crystal & case & functional & remark & H projectile depth at deepest penetration (from the topmost host atom, positive downward) [Å] & minimum projectile–F separation during the impact [Å] & minimum projectile–H separation during the impact [Å] & minimum projectile–N separation during the impact [Å] & minimum projectile–Si separation during the impact [Å] \\
\hline
rearranged configuration of F- and NH-bearing amorphous Si₃N₄ & one impact of a neutral 25 eV H atom, θ_i = 0°, b = 1.77 Å from H at +0.7 Å and 1.30 Å from N at 0 Å relative to the top, T_slab = 0 K & r2SCAN molecular dynamics & one trajectory, not a mean; a learned potential made the glass & 5.07 & 1.38 & 1.01 & 0.66 & 0.82 \\